Relaxed structures from a DFT study of the aqueous oxidation of the Si-H bond of Si(SiH3)(OH)2-H (a cluster model of silicon) by H2O2 with HCl; 3 further explicit waters, its parts already together

They can include metastable forms and fragments. Learned potentials proposed many of the starting structures.

The reactants' complex (1 Cl, 15 H, 7 O and 2 Si atoms, singlet), relaxed in B3LYP-D4 in a continuum of water:
25
pbc="F F F"
O 1.288 0.921 0.006
Si 0.732 1.644 -1.37
O 0.249 0.363 -2.34
Si -1.076 3.092 -0.955
H 1.888 2.302 -2.023
O 2.585 -1.47 0.146
O 1.519 -2.408 0.374
Cl -0.681 0.887 2.308
O -0.492 -1.839 -1.142
O -2.296 -0.974 0.411
O 0.712 -1.881 2.816
H 0.674 0.894 0.792
H -0.09 0.525 -3.236
H -2.285 2.319 -0.577
H -0.74 4.057 0.123
H -1.368 3.854 -2.2
H 2.113 -0.599 0.052
H 1.248 -2.237 1.334
H -0.219 -1.026 -1.673
H 1.435 -1.777 3.456
H 0.31 -2.088 -0.557
H -2.711 -1.671 0.944
H -1.247 -1.523 -0.5
H 0.297 -0.988 2.75
H -1.844 -0.377 1.06

The products' complex (1 Cl, 15 H, 7 O and 2 Si atoms, singlet), relaxed in B3LYP-D4 in a continuum of water:
25
pbc="F F F"
O 0.197 1.221 1.96
Si 0.098 -0.403 1.762
O -1.279 -0.891 1.034
Si 0.292 -1.404 3.866
H 2.242 -0.745 1.007
O 1.326 -0.926 0.743
O 1.235 -0.814 -1.879
Cl -0.359 3.042 -0.482
O -1.168 -1.206 -2.609
O 1.659 1.648 -2.381
O -2.272 0.642 -0.961
H 0.056 1.826 1.187
H -1.696 -0.34 0.321
H -0.76 -0.893 4.784
H 1.624 -1.104 4.454
H 0.148 -2.878 3.746
H 1.256 -0.901 -0.874
H 1.439 0.178 -2.09
H -3.205 0.904 -0.936
H 0.264 -0.998 -2.195
H -1.297 -1.003 -3.549
H 1.058 2.15 -1.773
H 2.558 1.929 -2.145
H -1.668 -0.511 -2.11
H -1.748 1.478 -0.881

An intermediate (1 Cl, 15 H, 7 O and 2 Si atoms, singlet), relaxed in B3LYP-D4 in a continuum of water:
25
pbc="F F F"
O -1.985 1.245 -1.538
Si -0.904 -0.644 -1.193
O 0.437 0.308 -1.559
Si -1.763 -0.626 1.004
H -1.699 -1.063 -2.361
O -0.014 -2.11 -0.868
O 0.709 -2.576 -2.045
Cl -1.234 3.335 0.511
O 2.269 0.493 0.289
O 1.268 2.175 1.909
O 2.002 -1.951 1.009
H -2.951 1.163 -1.596
H 1.611 0.472 -0.48
H -1.934 -2.018 1.499
H -3.081 0.054 1.065
H -0.818 0.07 1.912
H 0.264 1.163 -1.983
H 0.285 -3.44 -2.199
H -1.803 1.969 -0.869
H 1.886 1.171 0.975
H 2.226 -0.455 0.686
H 1.866 2.922 2.069
H 0.466 2.567 1.471
H 1.644 -2.085 1.9
H 1.253 -2.139 0.393
